Simulation summary

clean GaAs(111)B(2×2) slab, reaction PH3(g) → PH2* + H* (dissociative adsorption) at two atoms of one trimer (bare As and bare As), lateral cell area of 1.66 nm² by transition-state theory on HSE06-D3(BJ)//r2SCAN+rVV10 (remark: r2SCAN+rVV10 missed its lab check on barriers) => log10 of the rate of crossing the barrier in s⁻¹ (from the gas at 1 Torr, per free site, 400 °C) -6.6, log10 of the rate of crossing the barrier in s⁻¹ (from the gas at 1 Torr, per free site, 550 °C) -4.8, log10 of the rate of crossing the barrier in s⁻¹ (from the gas at 1 Torr, per free site, 700 °C) -3.5, log10 of the rate constant of crossing the barrier in s⁻¹ (from the adsorbed state, 400 °C) 0.3, log10 of the rate constant of crossing the barrier in s⁻¹ (from the adsorbed state, 550 °C) 2.5, log10 of the rate constant of crossing the barrier in s⁻¹ (from the adsorbed state, 700 °C) 4.0
clean Si(001)-2×1, with one Ge atom in the nearest like top site that isn't bonded to the site, reaction AsH3(g) → AsH2* + H* (dissociative adsorption) at the two atoms of one dimer (bare Si and bare Si), 2.36 nm² cell by transition-state theory on rev-vdW-DF2//r2SCAN+rVV10 (remark: r2SCAN+rVV10 missed its lab check on barriers) => log10 of the rate of crossing the barrier in s⁻¹ (from the gas at 1 Torr, per free site, 400 °C) 4.1, log10 of the rate of crossing the barrier in s⁻¹ (from the gas at 1 Torr, per free site, 600 °C) 3.7, log10 of the rate of crossing the barrier in s⁻¹ (from the gas at 1 Torr, per free site, 800 °C) 3.6, log10 of the rate of crossing the barrier in s⁻¹ (from the gas at 1 Torr, per free site, 1000 °C) 3.5, log10 of the rate constant of crossing the barrier in s⁻¹ (from the adsorbed state, 400 °C) 9.0, log10 of the rate constant of crossing the barrier in s⁻¹ (from the adsorbed state, 600 °C) 9.8